We ran r2SCAN with spin–orbit coupling on electron transport in monoclinic Zr2O(AsO4)2 (C2/m) and found that its thermopower at 900 K for a doping level of 1e+18 cm⁻³ is -852 uV/K, its thermopower at 900 K for a doping level of 1e+19 cm⁻³ is -654 uV/K, its thermopower at 900 K for a doping level of 1e+20 cm⁻³ is -456 uV/K and its thermopower at 900 K for a doping level of 1e+21 cm⁻³ is -257 uV/K.